Within r2SCAN, the calcium iron oxide CaFeO₂ [R3̄m] is found to have an incompressibility of 149 GPa.
Mg2Pt2SbTe [P-4m2] was studied in r2SCAN, where its incompressibility equals 101 GPa.
Within r²SCAN+U, the bismuth nickel oxide Bi₂NiO₆ [P321] is found to have an incompressibility of 136 GPa.
the sodium niobium molybdenum oxide Na₃Nb₃MoO₁₂ [R3̄] was studied in r2SCAN, where its incompressibility equals 64 GPa.
Within r2SCAN, ordered Hf₀.₅Zr₀.₅I₄ [P1̄] is found to have an incompressibility of 6 GPa.
the magnesium tin oxide Mg₆Sn₇O₂₀ [P1̄] was studied in r2SCAN, where its incompressibility equals 151 GPa.
Within r²SCAN+rVV10, the potassium calcium antimonide KCa₁₃Sb₇ [P4/nmm] is found to have an incompressibility of 34 GPa.
Within r²SCAN+U, the chromium vanadium oxide CrVO₃ [R3̄] is found to have an incompressibility of 229 GPa.